At the rev-vdW-DF2 on r²SCAN+rVV10 geometries level, the reaction P-O + H2S → P-SH + H-O of one molecule with one P-O bond in P2O5-SiO2 glass with an atomic ratio Si:P of 8:1 (model composition Si32P4O74) (for one 1.58 Å P–O bond chosen for a low-energy transition state, attacked P bonded to 4 O, leaving O bonded to 1 P and 1 Si with a bond angle of 143°) (remark: the same calculation in r2SCAN+rVV10 missed its lab check on reaction energies; the glass is a bond-switching model) shows an E(product) − E(empty glass) − E(free molecule) of -0.10 eV.
According to RPBE//r²SCAN+rVV10, the reaction Cl(g) + H* → HCl(g) (abstraction by a radical) at a surface Si atom on H-terminated Si(111) (cell area 1.15 nm²) (remark: not checked against measurements; other bonds change too) has a reaction energy after byproduct desorption, relative to the separated reactants of -1.15 eV, a relative energy of the adsorbed product state before desorption (separated reactants = 0) of -1.17 eV and an E_des of the gas-phase product of 0.02 eV.
At the rev-vdW-DF2//r²SCAN+rVV10 level, the etch step (*Ge)GeI3 + I(g) → *Ge• + GeI4(g) (I• breaking the last Ge-Ge back bond) on Ge(111) whose top-layer Ge atoms each carry one H (1.25 nm² supercell) (remark: not checked against measurements; its electronic state is in doubt; other bonds change too; without the halogen atom's spin-orbit coupling) shows a reaction energy ΔE = E(separated products) − E(separated reactants) of -0.39 eV and a reaction energy with products still adsorbed, relative to the separated reactants of -0.82 eV.
At the r²SCAN+rVV10//rev-vdW-DF2 level, the decomposition of adsorbed CHOH to adsorbed HCO and adsorbed H on silicon-terminated HfSi(210) (indexed with b < c < a) (remark: not checked against measurements) shows a ΔE of reaction with adsorbates at infinite separation of -0.46 eV.